The reaction MoO2Br* + H2 → MoHOBr(OH)* on product surface of O-H* + MoO2Br2 → O-MoO2Br* + HBr on methylated amorphous SiO2 (a model for SiOCH with 2.8 Si-CH3 and 1.4 OH per square nanometer) (lateral cell area: 1.45 nm²) was studied in r2SCAN+rVV10 (remark: one patch of a glass that a learned potential made; the slab may have a lower form), where its final-state (FS) bond length of the new H–O bond equals 0.96 Å and its final-state (FS) bond length of the new Mo–H bond equals 1.69 Å.